| Compound | Space group | Case | Functional | Remark | Energy of formation [eV] |
|---|---|---|---|---|---|
| Ag5Al | Pmmn, #59 | neutral vacancy on the silver sublattice (V_Ag) (site 2 of 3), 24-atom cell, Al-rich | LDA | doubtful: it includes the strain energy of another functional's geometry | 1.07 |
| Nb2MoAl9 | C2/m, #12 | neutral molybdenum-on-aluminum antisite defect (Mo_Al) (site 3 of 5), 36-atom cell, from the pure elements | SevenNet-l3i5 (machine-learned potential) | - | 0.74 |
| SrNiSn2Ge | I4mm, #107 | neutral vacancy on the germanium sublattice (V_Ge), 25-atom cell, from the pure elements | r2SCAN+rVV10 | doubtful: it includes the strain energy of another functional's geometry | 1.39 |
| Ge7Si4C | Cm, #8 | neutral vacancy on the germanium sublattice (V_Ge) (site 6 of 7), 36-atom cell, from the pure elements | r²SCAN | - | 3.31 |
| LiFeO3 | P1, #1 | neutral vacancy on the oxygen sublattice (V_O) (site 6 of 6), 30-atom cell, from the pure elements | r2SCAN+rVV10 | not the ground state; doubtful: it includes the strain energy of another functional's geometry | 1.77 |
| Mg2Cd2Se3Te | Cm | neutral Cd-on-Mg antisite (site 1 of 2), 32-atom cell, from the pure elements | MACE-MPA-0 (machine-learned potential) | - | 1.11 |
| Ti3CrCN3 | R3m, #160 | neutral nitrogen-on-carbon antisite defect (N_C), 32-atom cell, from the pure elements | MACE-MPA-0 (machine-learned potential) | - | -1.60 |
| Hf3NbC2Si2 | P3m1, #156 | neutral hafnium-on-niobium antisite defect (Hf_Nb), 32-atom cell, from the pure elements | GGA-PBEsol | - | -0.44 |
| La2Pt4Al3Si | P-4m2, #115 | neutral lanthanum-on-aluminum antisite defect (La_Al) (5-fold site), 30-atom cell, from the pure elements | GGA-PBEsol | - | 1.69 |
| VMo2TaS8 | P-6m2, #187 | neutral tantalum-on-molybdenum antisite defect (Ta_Mo), 36-atom cell, from the pure elements | SevenNet-0 (machine-learned potential) | doubtful: it includes the strain energy of another functional's geometry | -0.46 |
| V2CGe | R3m | neutral V vacancy (site 1 of 2), 28-atom cell, from the pure elements | GGA-PBEsol | - | 3.01 |
| YCu3Al2 | P6/mmm, #191 | neutral vacancy on the copper sublattice (V_Cu), 36-atom cell, from the pure elements | r2SCAN+SOC | doubtful: it includes the strain energy of another functional's geometry | 1.58 |